formula  case  theory  backward pull on the TiCl unit 10.25 fs into the trajectory [eV/Å]  backward pull on the TiCl unit 21.51 fs into the trajectory [eV/Å]  backward pull on the TiCl unit 33.32 fs into the trajectory [eV/Å]  backward pull on the TiCl unit 46.19 fs into the trajectory [eV/Å]  backward pull on the TiCl unit 60.48 fs into the trajectory [eV/Å]  backward pull on the TiCl unit 74.55 fs into the trajectory [eV/Å]
initially clean TiN(100) with 8.4 Cl atoms added per nm²  recoil ejection of TiCl from the surface, 0.71 nm² cell, 0 K, one simulation of a 10.87 eV kick along the outward normal to the whole TiCl unit, which is anchored by 5 Ti-N bonds and whose Ti sits 2.21 Å below the top atom  r2SCAN molecular dynamics  2.40  3.11  2.96  1.20  0.55  0.82